Computed values

Compound  Symmetry  Theory  Result
ATO-type SiO<sub>2</sub> containing 6 bridging CH<sub>2</sub> groups  -  PBE perturbation theory  index of refraction 1.539
ZIF(Be) with Br at ligand site 2 and H at sites 4 and 5  -  Ours   (PBE-D3)  index of refraction 1.462; ε<sub>s</sub> 2.33; mass density (ρ) 1.54 g/cm^3
K<sub>2</sub>Cd<sub>2</sub>O<sub>3</sub>  P2<sub>1</sub>/c, No. 14  r2SCAN, of the electrons alone, at long wavelengths  refractive index n 2.045; linear birefringence 0.084